Computed values

formula & symmetry & system & functional & remark & result \\
\hline
ScAu4 & I4/m & (001) surface, 4.0 Å film & r²SCAN+SOC & - & density of electronic states g(E) within roughly 0.2 eV on either side of the Fermi level 0.480 states/eV per atom \\
zinc molybdenum oxide (ZnMoO4) & P21/c & vanadium incorporated on the molybdenum sublattice, on 1 of 4 sublattice sites & MGGAC & - & cell spin magnetic moment 1 μB; maximum local spin moment 0.279 μB \\
Rh3Cu & P-6m2 & (11-20) surface, 4.0 Å film & HSE06 hybrid DFT & doubtful: it includes the strain energy of another functional's geometry & surface energy 2.03 J/m^2 \\
Sr2LaNbN4 & Pmn21 & neutral La_i defect, 32-atom supercell, referenced to the pure elements & GGA-PBEsol & doubtful & ΔE_f 3.42 eV \\
Mn2Cr3FeO8 & R-3m & neutral V_Mn defect, calculated in a cell of 28 atoms & HISS & doubtful & theoretical max. energy gap near E_F 1.355 eV \\
Mg2TaN3 & - & (100) thin film, ~10 Å slab cut parallel to the {11-20} planes of the hexagonal parent structure & TM & - & E_vac − E_VBM 4.76 eV \\
CsYLuBr7 & Amm2 & - & r2SCAN meta-GGA & - & K_0 30 GPa \\
Pd5Se & C2/m & (010) facet, slab thickness = 10.8 Å & HSE06 hybrid DFT & doubtful: it includes the strain energy of another functional's geometry & surface energy 0.97 J/m^2 \\
CaLa2SbN & P4/mmm & neutral La-on-Ca antisite, 40-atom cell, from the pure elements & r²SCAN+SOC & - & ΔE_f -0.22 eV \\
Nb3Au & P4/mmm & (110) facet, slab thickness = 11.9 Å & r²SCAN+SOC & doubtful: it includes the strain energy of another functional's geometry & surface energy 2.02 J/m^2 \\
h-barium metatitanate & - & vanadium incorporated on the titanium sublattice (site 1 of 2), on 1 of 6 sublattice sites & DD-PBE0 & - & cell spin magnetic moment 1 μB; maximum local spin moment 0.942 μB \\
Zr3Pd2Pt2As4 & Fmm2 & - & GGA-PBEsol & - & direction-averaged hole mass m_h (harmonic mean) 0.501 m₀; mixing energy relative to Zr3Pt4As4 and Zr3Pd4As4 in the I-42m structure 0.331 meV atom⁻¹ \\